| formula | case | theory | remark | log₁₀ of the reaction probability per gas-surface collision at 300 °C, without blocking by the layer |
|---|---|---|---|---|
| the reaction N2H4* → NH2NH* + H* on Mo(110) precovered with 3.6 Br per nm² | 1.12 nm² cell | harmonic transition-state theory on r²SCAN+rVV10//rev-vdW-DF2 | the same calculation in rev-vdW-DF2 missed its lab check on clean surfaces' barriers; any barrier to entering the layer is left out | 0.0 |